Relaxed structures from a DFT study of N on O's site at the threading mixed (a+c) dislocation in ZnO (P63mc)

They can include metastable forms and reference structures, such as a clean host or a free molecule. Learned potentials proposed many of the starting structures, and made any amorphous part.

The defect in the dipole's cell (NO335Zn336, charge +2, net moment 1 μB), relaxed in r2SCAN:
672
Lattice="19.4025 -19.5811 2.2742 19.1206 19.5811 -3.3933 0 0 10.4225" pbc="T T T"
O 21.896 9.302 -1.969
O 17.102 12.095 -2.006
O 23.548 12.135 -2.005
O 20.343 12.105 -1.937
O 15.602 14.978 -1.943
Zn 28.346 7.531 -1.771
O 18.887 14.914 -1.828
O 22.125 14.934 -1.833
Zn 13.825 10.236 -1.641
Zn 26.719 10.279 -1.625
O 17.621 17.717 -1.607
O 20.848 17.719 -1.617
Zn 25.15 7.507 -1.427
Zn 17.026 10.195 -1.422
Zn 23.509 10.274 -1.399
Zn 15.473 13.05 -1.443
Zn 25.174 13.077 -1.422
Zn 26.89 4.776 -1.349
Zn 18.695 7.409 -1.313
Zn 21.948 7.464 -1.282
Zn 20.278 10.229 -1.335
Zn 18.717 13.012 -1.302
Zn 21.956 13.048 -1.295
Zn 17.259 15.809 -1.174
Zn 20.52 4.664 -1.101
Zn 23.735 4.701 -1.132
Zn 20.514 15.826 -1.136
Zn 35.728 0.896 -0.99
Zn 28.95 2.141 -0.985
Zn 32.515 1.273 -0.874
Zn 25.761 1.964 -0.866
Zn 19.255 18.614 -0.9
Zn 19.371 1.899 -0.821
Zn 22.573 1.908 -0.812
O 32.95 4.848 -0.676
Zn 21.343 -0.89 -0.476
Zn 24.54 -0.879 -0.482
O 11.654 1.879 -0.548
Zn 34.606 3.774 -0.439
Zn 27.616 -0.663 -0.332
O 7.21 4.696 -0.297
N 30.025 -1.722 -0.174
Zn 13.014 0.554 -0.234
Zn 26.61 -3.678 -0.092
O 10.549 4.61 -0.133
O 9.025 7.458 -0.08
O 31.731 -4.502 -0.037
Zn 3.635 0.917 0.014
Zn 6.838 0.933 -0.006
Zn 10.025 0.876 -0.018
O 29.851 4.823 0.041
Zn 17.038 -3.741 0.138
O 10.693 10.286 0.086
Zn 28.384 -6.479 0.2
Zn 5.575 3.726 0.233
O 12.306 7.361 0.174
O 28.244 7.565 0.194
Zn 29.942 -3.722 0.257
Zn 8.827 3.703 0.297
O 13.962 4.386 0.346
O 26.647 10.317 0.342
Zn 31.603 4.231 0.447
Zn 7.355 6.522 0.433
O 13.87 10.27 0.354
Zn 31.642 -6.435 0.535
Zn 12.126 3.557 0.506
O 15.474 7.339 0.486
O 25.111 7.497 0.541
O 15.501 13.096 0.546
O 12.346 -4.713 0.62
O 26.851 4.721 0.617
Zn 10.591 6.443 0.606
Zn 29.923 6.713 0.621
O 17.053 10.22 0.565
O 20.274 10.245 0.644
O 23.473 10.294 0.574
O 25.109 13.13 0.551
Zn 15.582 -6.563 0.673
O 33.761 -1.751 0.674
O 18.72 7.398 0.673
O 21.946 7.449 0.693
O 18.712 13.056 0.681
O 21.921 13.091 0.682
O 10.74 -7.472 0.784
O 17.259 4.537 0.772
O 23.75 4.65 0.841
Zn 12.235 9.24 0.814
Zn 28.321 9.428 0.806
O 17.251 15.881 0.814
O 20.478 15.887 0.846
Zn 33.353 -3.691 0.915
O 20.543 4.618 0.883
Zn 13.828 6.3 0.938
Zn 14.048 -3.909 1.024
O 30.484 -1.103 0.959
O 35.713 0.978 0.996
O 29.024 1.98 0.988
Zn 13.825 12.14 0.999
O 32.469 1.249 1.1
O 25.836 1.858 1.114
Zn 26.764 6.626 1.089
Zn 15.412 9.233 1.081
Zn 25.113 9.372 1.12
O 19.202 18.685 1.077
O 7.583 -7.45 1.168
Zn 12.421 -6.572 1.203
O 9.291 -4.675 1.189
O 16.181 1.709 1.173
O 19.398 1.825 1.165
O 22.616 1.847 1.171
Zn 28.484 3.879 1.17
Zn 18.66 9.287 1.249
Zn 17.078 12.084 1.215
Zn 23.556 12.144 1.234
Zn 15.586 3.612 1.349
Zn 17.082 6.455 1.253
Zn 23.573 6.552 1.325
Zn 21.904 9.332 1.267
Zn 20.333 12.104 1.294
Zn 15.581 14.922 1.276
Zn 10.814 -9.315 1.389
Zn 35.459 -0.948 1.394
Zn 20.346 6.522 1.374
Zn 18.873 14.885 1.398
Zn 22.112 14.915 1.401
O 6.189 -4.623 1.451
O 11.327 -1.94 1.497
O 14.929 -1.38 1.538
O 21.37 -0.958 1.506
O 24.582 -0.945 1.493
Zn 32.399 -0.678 1.529
Zn 25.362 3.758 1.497
O 34.497 3.846 1.516
O 8.156 -1.814 1.636
O 18.14 -1.022 1.553
O 27.77 -0.907 1.583
Zn 18.904 3.72 1.553
Zn 22.161 3.74 1.59
Zn 17.608 17.665 1.604
Zn 20.83 17.682 1.609
Zn 9.244 -6.556 1.684
Zn 10.941 -3.828 1.743
O 4.946 -1.825 1.733
O 12.973 0.587 1.722
O 23.382 -3.739 1.812
Zn 34.207 1.934 1.799
O 23.34 -14.889 1.947
O 20.158 -3.751 1.865
O 26.651 -3.736 1.898
Zn 17.833 0.903 1.921
Zn 21.009 0.95 1.905
Zn 24.228 0.968 1.893
Zn 27.489 1.082 1.876
Zn 30.76 1.869 1.885
O 20.121 -14.892 2.026
O 21.919 -6.538 2.041
O 25.16 -6.529 2.036
O 3.65 0.962 1.995
O 6.864 0.988 1.973
O 10.043 0.956 1.954
O 21.895 -12.115 2.106
O 25.139 -12.109 2.081
O 23.573 -9.323 2.105
O 16.981 -3.877 2.098
Zn 7.814 -3.703 2.068
Zn 14.856 0.629 2.092
O 16.976 -14.821 2.241
O 20.349 -9.335 2.204
O 26.829 -9.324 2.158
O 18.71 -6.579 2.221
O 28.417 -6.528 2.189
Zn 4.62 -3.713 2.213
Zn 22.968 -1.845 2.233
O 5.594 3.779 2.217
Zn 19.828 -18.696 2.333
O 18.695 -12.086 2.277
O 29.944 -3.743 2.263
Zn 19.776 -1.853 2.274
Zn 26.136 -1.85 2.26
Zn 13.048 -1.452 2.322
Zn 9.819 -0.97 2.326
O 8.868 3.778 2.286
O 31.383 3.768 2.272
Zn 16.59 -1.968 2.36
Zn 29.257 -1.909 2.422
Zn 6.574 -0.917 2.41
O 7.375 6.571 2.416
Zn 21.755 -15.884 2.534
O 17.133 -9.307 2.474
O 31.683 -6.391 2.533
Zn 21.776 -4.642 2.538
Zn 24.985 -4.637 2.541
Zn 3.347 -0.936 2.463
O 12.208 3.669 2.51
O 15.515 -12.035 2.614
O 15.497 -6.534 2.637
Zn 33.116 4.694 2.61
O 10.632 6.493 2.593
O 29.851 6.587 2.584
Zn 18.578 -15.905 2.661
Zn 23.526 -13.068 2.673
Zn 25.189 -10.258 2.742
Zn 23.538 -7.449 2.69
Zn 18.642 -4.681 2.703
Zn 28.227 -4.659 2.719
Zn 11.729 1.733 2.672
Zn 2.053 1.848 2.721
Zn 5.266 1.879 2.689
Zn 8.482 1.869 2.7
Zn 20.323 -13.079 2.767
Zn 21.982 -10.27 2.771
Zn 20.357 -7.467 2.794
Zn 26.758 -7.453 2.75
O 12.272 9.263 2.81
O 28.254 9.354 2.771
Zn 28.431 -10.262 2.855
O 13.924 -9.288 2.894
O 13.852 -3.659 2.881
O 33.396 -3.609 2.916
Zn 7.226 4.662 2.929
O 13.88 6.309 2.941
Zn 17.165 -13.028 3.023
Zn 18.788 -10.248 2.956
Zn 30.029 -7.413 2.97
O 13.862 12.163 3
O 12.314 -12.022 3.109
Zn 17.176 -7.444 3.081
Zn 31.64 -4.502 3.139
O 28.374 3.728 3.14
Zn 10.528 4.563 3.079
O 26.702 6.538 3.057
Zn 8.997 7.445 3.14
O 15.446 9.227 3.077
O 25.077 9.328 3.089
O 12.332 -6.492 3.171
Zn 15.508 -4.644 3.183
O 17.116 6.42 3.242
O 18.675 9.271 3.233
O 21.895 9.303 3.242
O 17.098 12.097 3.206
O 23.547 12.135 3.207
Zn 15.611 -10.197 3.305
Zn 30.019 4.795 3.291
O 23.54 6.491 3.298
Zn 10.648 10.28 3.3
O 20.342 12.105 3.274
O 15.593 14.981 3.276
O 10.727 -9.261 3.356
O 35.405 -0.862 3.371
O 15.651 3.537 3.355
O 20.345 6.475 3.354
Zn 12.239 7.345 3.384
Zn 28.344 7.537 3.444
O 18.887 14.912 3.385
O 22.125 14.933 3.379
Zn 14.026 -12.896 3.472
Zn 14.007 -7.439 3.541
O 32.287 -0.67 3.487
O 18.916 3.652 3.543
O 25.297 3.673 3.468
Zn 13.842 4.382 3.527
O 22.135 3.664 3.571
Zn 13.821 10.243 3.572
Zn 26.717 10.281 3.586
O 17.643 17.717 3.589
O 20.856 17.717 3.591
O 9.156 -6.488 3.652
O 10.802 -3.694 3.707
Zn 15.414 7.328 3.7
Zn 12.41 -10.169 3.76
Zn 33.775 -1.873 3.846
O 27.36 0.974 3.833
O 30.584 1.343 3.774
O 34.194 2.071 3.771
Zn 25.148 7.507 3.784
Zn 17.024 10.197 3.789
Zn 23.508 10.274 3.813
Zn 15.471 13.053 3.769
Zn 25.173 13.077 3.79
Zn 12.511 -4.655 3.87
O 17.795 0.83 3.897
O 20.966 0.869 3.885
O 24.16 0.874 3.874
Zn 26.881 4.774 3.859
Zn 18.693 7.411 3.899
Zn 21.946 7.465 3.929
Zn 20.277 10.229 3.876
Zn 18.716 13.011 3.91
Zn 21.955 13.047 3.916
Zn 10.836 -7.42 4.031
O 7.723 -3.623 4.039
Zn 17.214 4.591 3.982
Zn 17.259 15.814 4.031
O 14.777 0.575 4.052
Zn 20.515 4.666 4.111
Zn 23.729 4.702 4.077
Zn 20.514 15.826 4.075
O 4.557 -3.648 4.189
O 22.927 -1.919 4.213
O 26.11 -1.916 4.236
Zn 35.731 0.889 4.233
Zn 32.538 1.245 4.209
Zn 28.882 2.166 4.236
O 19.826 -18.643 4.315
O 16.595 -2.097 4.336
O 19.728 -1.931 4.252
O 12.964 -1.323 4.286
O 9.727 -0.878 4.312
Zn 19.268 18.616 4.31
Zn 7.622 -7.429 4.415
Zn 9.322 -4.701 4.438
O 29.276 -1.849 4.401
O 3.285 -0.869 4.441
O 6.498 -0.841 4.39
Zn 16.156 1.846 4.384
Zn 19.36 1.901 4.391
Zn 22.554 1.911 4.398
Zn 25.721 1.965 4.36
O 21.753 -15.837 4.514
O 21.724 -4.688 4.513
O 24.973 -4.667 4.524
O 32.949 4.82 4.542
O 18.543 -15.85 4.637
Zn 30.622 -0.483 4.573
O 20.289 -13.045 4.741
O 23.523 -13.028 4.65
O 21.952 -10.252 4.745
O 25.194 -10.229 4.721
O 23.519 -7.453 4.667
O 26.78 -7.435 4.737
O 18.548 -4.747 4.67
Zn 6.185 -4.639 4.692
O 28.261 -4.636 4.715
Zn 11.245 -2.065 4.739
Zn 21.321 -0.887 4.736
Zn 24.496 -0.875 4.747
Zn 27.586 -0.752 4.704
O 1.999 1.908 4.699
O 5.219 1.938 4.668
O 8.444 1.939 4.679
O 11.652 1.881 4.664
O 28.461 -10.227 4.843
O 20.295 -7.484 4.763
Zn 14.893 -1.302 4.768
Zn 18.109 -0.912 4.776
Zn 34.596 3.731 4.786
O 18.723 -10.249 4.925
Zn 8.118 -1.866 4.867
O 7.21 4.699 4.915
O 17.086 -13.013 4.988
O 17.076 -7.493 5.047
O 30.074 -7.38 4.972
Zn 23.332 -3.688 5.036
Zn 4.919 -1.86 4.963
Zn 13.011 0.555 4.978
Zn 18.255 -17.751 5.084
O 15.351 -4.755 5.139
Zn 20.143 -3.676 5.098
Zn 26.559 -3.668 5.116
O 10.548 4.613 5.079
O 9.025 7.465 5.132
Zn 23.379 -14.923 5.181
O 31.701 -4.456 5.175
Zn 3.633 0.918 5.224
Zn 6.837 0.933 5.205
Zn 10.023 0.877 5.193
Zn 20.183 -14.936 5.265
Zn 21.926 -12.126 5.345
Zn 25.143 -12.117 5.313
O 15.511 -10.248 5.269
Zn 23.571 -9.309 5.34
Zn 21.912 -6.497 5.277
Zn 25.125 -6.499 5.268
Zn 29.889 -3.751 5.296
Zn 17.035 -3.74 5.349
O 29.858 4.823 5.25
O 10.692 10.305 5.295
O 13.89 -13.02 5.43
Zn 20.376 -9.321 5.447
Zn 26.803 -9.315 5.39
Zn 28.359 -6.507 5.435
Zn 5.574 3.727 5.444
O 12.304 7.369 5.386
O 28.253 7.564 5.409
Zn 17.065 -14.901 5.488
Zn 18.754 -12.112 5.524
O 13.897 -7.496 5.504
Zn 18.738 -6.53 5.467
Zn 8.826 3.705 5.508
Zn 31.595 4.159 5.642
O 13.96 4.39 5.557
Zn 7.356 6.525 5.645
O 13.862 10.288 5.565
O 26.649 10.316 5.554
O 12.319 -10.237 5.724
Zn 17.191 -9.324 5.721
Zn 31.632 -6.409 5.741
Zn 12.125 3.559 5.718
O 15.471 7.346 5.698
O 12.347 -4.711 5.831
O 33.838 -1.748 5.838
O 26.85 4.73 5.825
Zn 10.591 6.447 5.817
Zn 29.932 6.705 5.839
O 25.11 7.501 5.751
O 17.049 10.224 5.777
O 23.472 10.295 5.785
O 15.494 13.104 5.757
O 25.109 13.13 5.763
Zn 15.591 -12.098 5.865
Zn 15.581 -6.561 5.883
O 18.718 7.4 5.884
O 21.944 7.45 5.904
O 20.272 10.245 5.856
O 18.71 13.053 5.892
O 21.92 13.089 5.893
O 10.74 -7.47 5.995
O 17.256 4.539 5.983
Zn 12.231 9.249 6.025
Zn 28.324 9.427 6.017
O 17.256 15.879 6.019
Zn 14.01 -9.327 6.141
Zn 33.354 -3.661 6.127
O 20.538 4.62 6.095
O 23.744 4.656 6.051
Zn 13.826 6.304 6.149
O 20.479 15.886 6.057
Zn 14.048 -3.905 6.237
O 35.72 0.991 6.221
O 32.567 1.382 6.179
O 28.993 2.02 6.188
Zn 13.809 12.164 6.204
O 25.805 1.88 6.338
Zn 26.765 6.633 6.297
Zn 15.404 9.242 6.291
Zn 25.113 9.375 6.332
O 19.224 18.685 6.288
Zn 12.427 -12.066 6.354
O 7.582 -7.448 6.38
Zn 12.421 -6.57 6.414
O 9.29 -4.674 6.401
O 16.178 1.71 6.385
O 19.391 1.826 6.377
O 22.602 1.85 6.381
Zn 28.486 3.905 6.403
Zn 17.071 12.088 6.426
Zn 23.556 12.145 6.446
Zn 17.078 6.459 6.464
Zn 23.572 6.556 6.537
Zn 18.656 9.29 6.46
Zn 21.903 9.333 6.478
Zn 20.332 12.103 6.506
Zn 15.58 14.93 6.48
Zn 10.814 -9.313 6.6
Zn 35.511 -0.941 6.621
O 30.641 -0.549 6.611
Zn 15.584 3.614 6.561
Zn 20.343 6.523 6.586
Zn 18.875 14.88 6.607
Zn 22.113 14.914 6.612
O 6.189 -4.623 6.662
O 11.327 -1.94 6.709
O 14.925 -1.384 6.747
O 21.354 -0.957 6.719
O 24.551 -0.94 6.727
O 27.631 -0.84 6.688
Zn 32.613 -0.56 6.694
Zn 25.358 3.777 6.713
O 34.52 3.869 6.741
O 8.156 -1.814 6.847
O 18.132 -1.023 6.765
Zn 18.901 3.721 6.766
Zn 22.158 3.743 6.803
Zn 17.65 17.65 6.83
Zn 20.844 17.679 6.823
Zn 9.243 -6.555 6.896
O 4.948 -1.826 6.943
Zn 29.225 -1.815 6.931
O 12.972 0.587 6.934
Zn 10.941 -3.827 6.955
O 23.374 -3.742 7.022
Zn 30.782 1.782 6.988
O 18.195 -17.678 7.061
O 20.154 -3.753 7.077
O 26.639 -3.699 7.11
Zn 17.828 0.903 7.133
Zn 21.001 0.951 7.12
Zn 24.212 0.974 7.109
Zn 27.472 1.101 7.056
Zn 34.224 1.964 7.062
O 20.116 -14.894 7.237
O 23.339 -14.887 7.159
O 3.652 0.963 7.205
O 6.864 0.988 7.184
O 10.043 0.956 7.165
O 21.893 -12.116 7.318
O 25.141 -12.102 7.294
O 23.574 -9.321 7.318
O 21.917 -6.541 7.253
O 25.162 -6.521 7.25
O 16.978 -3.879 7.31
Zn 7.814 -3.702 7.279
Zn 14.854 0.628 7.302
O 20.346 -9.341 7.416
O 26.834 -9.304 7.374
O 18.708 -6.583 7.433
O 28.424 -6.469 7.421
Zn 4.619 -3.712 7.424
O 29.893 -3.556 7.363
Zn 22.946 -1.852 7.444
O 5.596 3.779 7.427
Zn 19.828 -18.697 7.544
O 16.955 -14.842 7.452
O 18.687 -12.095 7.49
Zn 19.764 -1.856 7.487
Zn 26.121 -1.821 7.497
Zn 13.046 -1.452 7.535
Zn 9.819 -0.97 7.537
O 8.869 3.779 7.497
O 31.385 3.751 7.475
Zn 16.584 -1.971 7.573
Zn 6.575 -0.917 7.621
O 7.376 6.573 7.626
Zn 21.753 -15.883 7.745
O 17.129 -9.315 7.686
O 31.664 -6.333 7.739
Zn 21.772 -4.647 7.748
Zn 24.987 -4.627 7.746
Zn 3.352 -0.935 7.673
O 12.209 3.669 7.721
O 15.505 -12.047 7.825
O 15.496 -6.538 7.848
Zn 33.095 4.693 7.805
O 10.632 6.492 7.804
O 29.852 6.572 7.803
Zn 18.572 -15.907 7.869
Zn 23.527 -13.066 7.884
Zn 23.54 -7.446 7.9
Zn 18.639 -4.686 7.914
Zn 28.257 -4.574 7.919
Zn 11.728 1.733 7.883
Zn 2.058 1.851 7.933
Zn 5.267 1.88 7.901
Zn 8.482 1.869 7.911
Zn 20.32 -13.081 7.978
Zn 21.982 -10.27 7.982
Zn 25.195 -10.249 7.953
Zn 20.355 -7.472 8.004
Zn 26.769 -7.428 7.964
O 12.273 9.26 8.02
O 28.255 9.351 7.983
Zn 28.434 -10.253 8.066
O 13.924 -9.291 8.106
O 13.852 -3.661 8.095
O 33.392 -3.576 8.13
Zn 7.227 4.664 8.14
Zn 17.155 -13.045 8.228
Zn 18.785 -10.256 8.167
Zn 30.028 -7.394 8.179
O 13.882 6.307 8.152
O 13.875 12.149 8.202
O 12.317 -12.028 8.319
Zn 17.173 -7.451 8.292
Zn 10.529 4.563 8.29
O 26.702 6.535 8.266
O 15.45 9.222 8.285
O 25.078 9.327 8.301
O 12.332 -6.494 8.382
Zn 15.507 -4.649 8.395
Zn 31.631 -4.453 8.366
O 28.376 3.716 8.374
Zn 8.998 7.446 8.351
O 18.677 9.269 8.444
Zn 15.607 -10.209 8.517
Zn 30.035 4.768 8.496
O 17.119 6.417 8.453
O 23.542 6.489 8.51
Zn 10.648 10.277 8.513
O 10.73 -9.263 8.567
O 35.472 -0.872 8.595
O 15.654 3.536 8.567
O 20.348 6.473 8.565
Zn 12.24 7.342 8.595
Zn 14.02 -12.921 8.686
O 32.58 -0.51 8.652
O 25.307 3.673 8.686
Zn 13.843 4.381 8.738
Zn 14.007 -7.443 8.752
Zn 30.654 -0.594 8.782
O 18.922 3.65 8.755
O 22.142 3.661 8.784
O 9.157 -6.489 8.864
O 10.802 -3.695 8.918
O 30.635 1.366 8.914
Zn 15.416 7.325 8.91
Zn 12.411 -10.175 8.972
O 34.179 2.096 9.041
Zn 12.51 -4.657 9.081
Zn 33.843 -1.877 9.1
O 17.802 0.83 9.11
O 20.983 0.868 9.1
O 24.191 0.877 9.093
O 27.42 0.947 9.05
Zn 10.837 -7.422 9.242
Zn 17.217 4.589 9.193
O 7.724 -3.624 9.251
O 14.781 0.573 9.262
O 4.558 -3.648 9.401
O 22.965 -1.915 9.426
O 19.833 -18.641 9.526
O 16.602 -2.095 9.549
O 19.744 -1.927 9.466
O 26.249 -1.876 9.485
O 12.967 -1.324 9.499
O 9.73 -0.878 9.523
Zn 7.622 -7.429 9.626
Zn 9.323 -4.701 9.649
O 6.502 -0.842 9.601
Zn 16.161 1.844 9.595
O 21.758 -15.835 9.724
O 21.737 -4.682 9.725
O 25.005 -4.642 9.733
O 3.294 -0.869 9.652
O 18.553 -15.842 9.844
O 23.527 -13.024 9.861
O 25.201 -10.22 9.932
O 23.529 -7.441 9.878
O 26.795 -7.414 9.948
O 18.554 -4.745 9.881
Zn 6.186 -4.64 9.903
O 28.342 -4.584 9.919
O 2.001 1.908 9.911
O 5.221 1.937 9.88
O 8.446 1.937 9.89
O 20.295 -13.04 9.952
O 21.958 -10.246 9.956
O 20.301 -7.479 9.973
Zn 11.247 -2.066 9.95
Zn 14.898 -1.302 9.981
Zn 18.119 -0.913 9.988
O 18.728 -10.242 10.135
O 28.462 -10.226 10.053
Zn 8.121 -1.867 10.078
O 17.094 -12.999 10.194
O 30.083 -7.389 10.176
Zn 4.925 -1.862 10.175
Zn 18.268 -17.74 10.296
O 17.079 -7.49 10.258
Zn 20.15 -3.677 10.31
Zn 23.347 -3.689 10.251
Zn 23.383 -14.92 10.392
O 15.354 -4.756 10.351
Zn 20.192 -14.931 10.477
Zn 25.146 -12.11 10.523
O 15.513 -10.245 10.48
Zn 21.917 -6.493 10.488
Zn 25.135 -6.485 10.477
O 13.894 -13.014 10.644
Zn 21.931 -12.12 10.556
Zn 23.577 -9.3 10.55
Zn 26.81 -9.301 10.597
Zn 17.083 -14.883 10.7
Zn 18.761 -12.104 10.733
Zn 20.381 -9.316 10.658
O 13.898 -7.496 10.716
Zn 18.741 -6.528 10.678
O 12.318 -10.24 10.936
Zn 17.193 -9.322 10.931
Zn 15.594 -12.097 11.074
Zn 14.01 -9.329 11.351
Zn 12.425 -12.071 11.565
O 18.198 -17.67 12.272
